Crystal  Symmetry  Method  Length of lattice vector a [Å]  b [Å]  Lattice parameter c [Å]  ρ [g cm⁻³]  Mean nearest-neighbor separation [Å]  Conventional unit cell angle β [degrees]
HfZrS2Se2  C2/m, monoclinic  r²SCAN+D3(BJ)  13.66  3.696  6.414  5.661  2.588  117.0